Calculated properties

When LiF (Fm-3m) (in shear on (111) along [11-2], other stresses relaxed) is calculated with r2SCAN meta-GGA (remark: past the first instability in r2SCAN), the true shear stress at a shear strain of 42% is 12.6 GPa, the true shear stress at a shear strain of 45.5% is 12.5 GPa and the true shear stress at a shear strain of 49% is 12.2 GPa.
When BAs (F$\bar{4}$3m) (in shear on (111) along [1-10], other stresses relaxed) is calculated with GGA-PBEsol, the true shear stress at a shear strain of 1.4% is 1.62 GPa, the true shear stress at a shear strain of 3.5% is 4.01 GPa, the true shear stress at a shear strain of 7% is 7.89 GPa, the true shear stress at a shear strain of 10.5% is 11.4 GPa, the true shear stress at a shear strain of 14% is 14.2 GPa and the true shear stress at a shear strain of 17.5% is 16.4 GPa.
We ran GGA-PBEsol on Ru (Fm$\bar{3}$m) (under a constant hydrostatic pressure of 8 GPa, in shear on (111) along [11-2], other stresses relaxed, stress and strain counted from the hydrostatic state) (remark: past the first instability in r2SCAN) and found that its true shear stress at a shear strain of 10.5% is 17.1 GPa, its true shear stress at a shear strain of 14% is 21.7 GPa, its true shear stress at a shear strain of 17.5% is 24.8 GPa, its true shear stress at a shear strain of 21% is 26.1 GPa and its true shear stress at a shear strain of 24.5% is 25.2 GPa.
We ran GGA-PBEsol on an ordered alloy with carbon at a site fraction x = 1/16 on the germanium sublattice of Ge (Fd$\bar{3}$m) (neutral Ge15C cell of symmetry F-43m, in shear on (111) along [11-2], other stresses relaxed) and found that its true shear stress at a shear strain of 21% is 4.26 GPa, its true shear stress at a shear strain of 24.5% is 4.21 GPa and its true shear stress at a shear strain of 28% is 4.08 GPa.
When MoS$_2$ (P6$_3$/mmc) (2H polytype, in shear on (0001) along [1-100], other stresses relaxed) is calculated with r²SCAN+rVV10, the true shear stress at a shear strain of 5.7% is 0.56 GPa, the true shear stress at a shear strain of 6.1% is 0.54 GPa and the true shear stress at a shear strain of 7% is 0.43 GPa.
When TaAl3 (I4/mmm) (D022 structure, under a constant hydrostatic pressure of 4 GPa, in shear on (001) along [010], other stresses relaxed, stress and strain counted from the hydrostatic state) is calculated with r2SCAN meta-GGA, the true shear stress at a shear strain of 21% is 19.9 GPa.
When TiO$_2$ (P4$_2$/mnm) (rutile-type structure, in shear on (110) along [001], other stresses relaxed) is calculated with RPBE (remark: past the first instability in r2SCAN), the true shear stress at a shear strain of 22.9% is 19.2 GPa, the true shear stress at a shear strain of 24.5% is 19.0 GPa, the true shear stress at a shear strain of 25.4% is 18.6 GPa, the true shear stress at a shear strain of 26.2% is 18.2 GPa and the true shear stress at a shear strain of 28% is 17.0 GPa.
When CoSi$_2$ (Fm$\bar{3}$m) (fluorite-type structure, in shear on (110) along [1-10], other stresses relaxed) is calculated with r2SCAN meta-GGA (remark: past the first instability in r2SCAN), the true shear stress at a shear strain of 42% is 26.1 GPa, the true shear stress at a shear strain of 45.5% is 27.8 GPa, the true shear stress at a shear strain of 49% is 28.9 GPa, the true shear stress at a shear strain of 50.5% is 29.0 GPa, the true shear stress at a shear strain of 52.5% is 28.9 GPa and the true shear stress at a shear strain of 56% is 28.0 GPa.